First-principles data

BLYP+SOC predicts that MnSi2 [I4/mcm] has a calculated Eg of 0.00 eV.
vdW-DF3-opt2 predicts that Al2MgSe4 [I-4] has a me* of 0.21 m_e.